First-principles data

crystal  symmetry  case  method  result
InGaAlN3  Imm2  -  MACE-MPA-0 (machine-learned potential)  volume 10.5 Å³/atom
PbSiC2  P3m1  -1% biaxial strain in the (0001) plane  HSE06@PBE  computed band gap 1.31 eV
Bi2ZnSr2  Ibam  -  DFT (PBE)  volume 34.3 Å³/atom
Ba2SrHf3O9  P4mm  on the lattice of Ba2SrTi3O9  DFT (PBE)  mean distance to the nearest neighbour 2.164 Å; mean distance from the Hf site to its first shell of neighbours 2.002 Å
ordered Sn1.5Ge1.5N4  Pm  biaxially strained by +2.25% in the (001) plane, cell otherwise fixed  BLYP  mean electron mass 0.13 m_e
ordered Sn0.5Ge0.5  Pmma  -  DFT (PBE)  shear modulus (Hill average) 26.01 GPa; Young's modulus (Hill average) 65.48 GPa; Poisson's ratio (Hill average) 0.259; Vickers hardness (empirical estimate) 3.928 GPa; longitudinal speed of sound in a polycrystal 3.883 km/s; transverse speed of sound in a polycrystal 2.216 km/s
MoTi3Si3Ge  Pm  uniaxial strain ∥ [100]: -3%, transverse dimensions constant  r²SCAN+rVV10  computed band gap 0.00 eV
Mg2ZnO3  P-3m1  -  hybrid DFT (HSE06)  computed band gap 4.94 eV
NiPt2Fe  Pmmm  uniaxial strain ∥ [001]: +2.4%, transverse dimensions constant  DFT (PBEsol)  density of states within about 0.2 eV of the Fermi level 1.074 states/eV per atom; mean Fermi velocity 3.101 10⁵ m/s; spin polarisation near the Fermi level -33.85 %; largest spin moment on one atom 2.984 μB; energy relative to the unstrained cell 8.806 meV/atom; uniaxial stress, positive in tension 8.774 GPa
Ba3Ti2PbO9  Amm2  at 4 GPa  mBJ  computed band gap 2.04 eV
Mg3PAs  Cmme  -3% (100) biaxial strain  DFT (PBEsol)  energy relative to the unstrained cell 16.16 meV/atom; mean in-plane stress, positive in tension -3.934 GPa
Ge3Si2C  P3m1  +1% biaxial strain in the (11-20) plane  DFT (PBEsol)  density of states within about 0.2 eV of the Fermi level 0.088 states/eV per atom; energy relative to the unstrained cell 2.144 meV/atom; mean in-plane stress, positive in tension 1.994 GPa